Computed values

| Formula | Symmetry | Case | Functional | Remark | Result |
|---|---|---|---|---|---|
| GaAl2P3 | I-4m2 | +2% biaxial strain in the (100) plane, other dimensions held | rSCAN | - | hole conductivity effective mass (directional harmonic mean) 0.319 mₑ; energy difference ΔE with respect to the unstrained lattice 10.68 meV atom⁻¹; average in-plane stress (tensile positive) 4.110 GPa |
| SrTiO3 | R3m, rhombohedral | - | WC | doubtful | hole conductivity effective mass (directional harmonic mean) 1.118 mₑ |